First-principles data

formula & case & theory & remark & result \\
\hline
F⁻-assisted Ge–Si bond oxidation by H₂O₂ in water for the Ge(OH)₃-SiH₃ cluster model of SiGe & 3 further explicit waters, etchant at 1 mol/L, its parts already together, multistep oxidation & PBE0-D3(BJ)/SMD//B3LYP-D4 & this method missed its lab check; the change with temperature is unreliable; B3LYP-D4 and ωB97M-V disagree, so the saddle may be misplaced; ωB97M-V's barriers for Ge and SiGe are far above those from measured etch rates & log10 of the Eyring rate per bond in s⁻¹ (80 °C, 1 mol/L of preassociated etchant) 2.2 \\
Ga–O bond cleavage in GaCl₂(H₂O)-OGa(OH)₂(H₂O) (a cluster model of Ga₂O₃) by HF in aqueous solution & 3 further explicit waters, etchant at 1 mol/L, a path on which the metal first binds the new group & PBE0-D3(BJ)/SMD//B3LYP-D4 & this method missed its lab check; the change with temperature is unreliable; the metal has fewer neighbors than in many solids, so may react far more easily than its film; the metal may hold too few waters; ωB97M-V's barriers on metals are below measured ones; forms with a further bridge, which can be much lower, were left out & log10 of the Eyring rate per bond in s⁻¹ (80 °C, 1 mol/L of etchant) 7.3 \\
aqueous cleavage of the In-O bond of [In(OH)3-OSi(OH)3]⁻ (a cluster model of a silicate of In) by HF with H3O⁺ & 3 further explicit waters, etchant at 1 mol/L, its parts already together, a path on which the metal first binds the new group & PBE0-D3(BJ)/SMD//B3LYP-D4 & this method missed its lab check; the change with temperature is unreliable; the metal has fewer neighbors than in many solids, so may react far more easily than its film; the metal may hold too few waters; ωB97M-V's barriers on metals are below measured ones; forms with a further bridge, which can be much lower, were left out & log10 of the Eyring rate per bond in s⁻¹ (80 °C, 1 mol/L of preassociated etchant) 7.8 \\
the aqueous cleavage of the Zr-O bond of ZrF3-OSi(OH)3 (a cluster model of a silicate of Zr) by water & 3 further explicit waters, in pure water, hydrolysis & r²SCAN-D4/SMD//B3LYP-D4 & this method missed its lab check; the change with temperature is unreliable; the metal has fewer neighbors than in many solids, so may react far more easily than its film; the metal may hold too few waters; ωB97M-V's barriers on metals are below measured ones; forms with a further bridge, which can be much lower, were left out & log10 of the Eyring rate per bond in s⁻¹ (80 °C, in pure water) 5.2; log10 of the Eyring rate per bond in s⁻¹ (160 °C, in pure water) 6.6 \\
SiH(GeH₃)₂-GeH₃ + ClO⁻ reaction in aqueous solution (Si–Ge bond oxidation, SiGe cluster model) & 3 further explicit waters, etchant at 1 mol/L, multistep oxidation & LC-ωPBE-D3(BJ)/SMD//B3LYP-D4 & this method missed its lab check; the change with temperature is unreliable; only the oxidant's O transfer was searched, and its Cl transfer may be much faster; ωB97M-V's barriers for Ge and SiGe are far above those from measured etch rates & log10 of the Eyring rate per bond in s⁻¹ (80 °C, 1 mol/L of etchant) -2.1 \\
the aqueous oxidation of the Si-Ge bond of Si(OH)F2-GeH3 (a cluster model of SiGe) by HO2⁻ & 3 further explicit waters, etchant at 1 mol/L, multistep oxidation & LC-ωPBE-D3(BJ)/SMD//B3LYP-D4 & this method missed its lab check; the change with temperature is unreliable; another of the molecules may react from a side branch more easily; rough, as its top isn't a saddle; ωB97M-V's barriers for Ge and SiGe are far above those from measured etch rates & log10 of the Eyring rate per bond in s⁻¹ (80 °C, 1 mol/L of etchant) 5.3 \\
Ge–Si bond cleavage in GeH(SiH₃)₂-SiH₃ (a cluster model of SiGe) by aqueous F⁻ in the presence of NH₄⁺ & 3 further explicit waters, etchant at 1 mol/L, its parts already together, direct path with no adduct & PBE0-D3(BJ)/SMD//B3LYP-D4 & this method missed its lab check; the change with temperature is unreliable; ωB97M-V's barriers for Ge and SiGe are far above those from measured etch rates & log10 of the Eyring rate per bond in s⁻¹ (80 °C, 1 mol/L of preassociated etchant) -15.5 \\
scission of the Si-N bond of Si(NH₂)₂(OH)-NHSiH₃ (a Si3N4 model cluster) by OH⁻ in aqueous solution & 2 further explicit waters, etchant at 1 mol/L, associative path & r²SCAN-D4/SMD//B3LYP-D4 & this method missed its lab check; the change with temperature is unreliable; ωB97M-V's Si-N barriers are far below those from measured etch rates & log10 of the Eyring rate per bond in s⁻¹ (80 °C, 1 mol/L of etchant) 3.6 \\
the aqueous cleavage of the Si-O bond of Si(OH)3-OSi(OH)2F (a cluster model of SiO2) by acid hydrolysis with H3O⁺ & 3 further explicit waters, etchant at 1 mol/L, associative path & LC-ωPBE-D3(BJ)/SMD//B3LYP-D4 & this method missed its lab check; the change with temperature is unreliable; a structure keeps a stray imaginary mode; probably too high, as the hydronium must stay beside the bond & log10 of the Eyring rate per bond in s⁻¹ (80 °C, 1 mol/L of etchant) -2.2; log10 of the Eyring rate per bond in s⁻¹ (160 °C, 1 mol/L of etchant) -1.5 \\
Ti–N bond cleavage in TiF₃-NH₂ (a cluster model of an oxidized titanium nitride surface) by OH⁻ in aqueous solution & 3 further explicit waters, etchant at 1 mol/L, hydrolysis & DLPNO-CCSD(T)/CBS//B3LYP-D4 plus ωB97M-V/SMD solvation & this method missed its lab check; the change with temperature is unreliable; the metal has fewer neighbors than in many solids, so may react far more easily than its film; the metal may hold too few waters; ωB97M-V's barriers on metals are below measured ones & log10 of the Eyring rate per bond in s⁻¹ (80 °C, 1 mol/L of etchant) 7.7 \\
Si–Cl bond cleavage in SiH₃-Cl by HF in aqueous solution & 3 further explicit waters, etchant at 1 mol/L, associative path & LC-ωPBE-D3(BJ)/SMD//B3LYP-D4 & this method missed its lab check; the change with temperature is unreliable & log10 of the Eyring rate per bond in s⁻¹ (80 °C, 1 mol/L of etchant) 7.5 \\
Si-N cleavage by F⁻(aq) + NH₄⁺(aq) in Si(NH₂)₂(OH)-NH₂ (SiN cluster model) & 3 further explicit waters, etchant at 1 mol/L, its parts already together, associative path & ωB97M-V/C-PCM//B3LYP-D4 & this method missed its lab check; the change with temperature is unreliable; ωB97M-V's Si-N barriers are far below those from measured etch rates & log10 of the Eyring rate per bond in s⁻¹ (80 °C, 1 mol/L of preassociated etchant) 5.7 \\